{"formula": "C₆H₆CuN₂O₄", "sg": "C2/c", "xc": "HSE06", "theoretical direct band gap [eV]": 4.14}
{"formula": "Pd₂CuGe (palladium copper germanide)", "sg": "Cmcm", "xc": "r2SCAN", "plasma frequency ωp [eV]": 5.47, "root mean square (RMS) electron velocity on the Fermi surface [×10⁵ m/s]": 5.61, "ρλ [×10⁻¹⁶ Ω m²]": 10.6, "min. plasma freq. [eV]": 5.30, "Drude plasma energy (maximum over directions) [eV]": 5.73, "figure of merit ρλ along the optimal transport axis [×10⁻¹⁶ Ω m²]": 9.53}
{"formula": "Mn-Fe-Ga compound Mn₅Fe₅Ga₂", "sg": "C2/m", "xc": "r2SCAN", "bulk elastic modulus [GPa]": 118}
{"formula": "Mo-Ni-Pt compound MoNi₅Pt₆", "sg": "Cmmm", "xc": "r2SCAN", "D(EF) with spin-orbit interaction [per eV per atom]": 0.97}
{"formula": "K₂CrPu₂Se₆ (potassium chromium plutonium selenide)", "sg": "C2/m", "xc": "r²SCAN+rVV10", "theoretical insulating-spin bandgap [eV]": 2.61}
{"formula": "NdIrGe₂ (neodymium iridium germanide)", "sg": "Immm", "xc": "r2SCAN", "C44 [GPa]": 71.5, "C55 [GPa]": 46.0, "C66 [GPa]": 68.0}
{"formula": "BaCu5In2", "sg": "Immm", "xc": "r2SCAN", "average atomic basin volume of barium from Bader analysis [Å3]": 25.3, "average atomic basin volume of copper from Bader analysis [Å3]": 16.6, "average atomic basin volume of indium from Bader analysis [Å3]": 23.5}
{"formula": "K2HoScTe4", "sg": "P2/m", "xc": "HSE06", "remark": "4f levels left out", "theoretical direct band gap [eV]": 1.70, "theoretical SOC-corrected band gap [eV]": 1.41, "theoretical lowest direct bandgap including spin-orbit interaction [eV]": 1.41}
{"formula": "TlBiCdTe₃ (thallium bismuth cadmium telluride)", "sg": "P2₁/m", "xc": "r²SCAN+rVV10", "avg. Bader charge (Tl) [e]": 0.49, "avg. Bader charge (Bi) [e]": 0.81, "avg. Bader charge (Cd) [e]": 0.53, "avg. Bader charge (Te) [e]": -0.61}
{"formula": "Ta3Se2S4", "sg": "P3m1", "xc": "r²SCAN+rVV10", "E_f [eV/atom]": -1.10}
{"formula": "K₂Sr₃Br₈ (potassium strontium bromide)", "sg": "C2/m", "xc": "r²SCAN+rVV10", "effective electron mass in the b direction [mₑ]": 0.38, "electron effective mass at 6° from the c axis [mₑ]": 0.40, "me* (6° from a*) [mₑ]": 0.44}
{"formula": "TiRu3P2", "sg": "Pmc21", "xc": "r2SCAN", "remark": "metallic, and in good metals electrons carry most of the heat", "K/G": 2.65, "longitudinal wave speed cL [km s⁻¹]": 6.56, "transverse speed of sound [km s⁻¹]": 3.29, "average sound speed v_avg [km s⁻¹]": 3.69, "Debye temperature TD [K]": 462, "minimum lattice thermal conductivity κ_min [W m-1 K-1]": 1.3}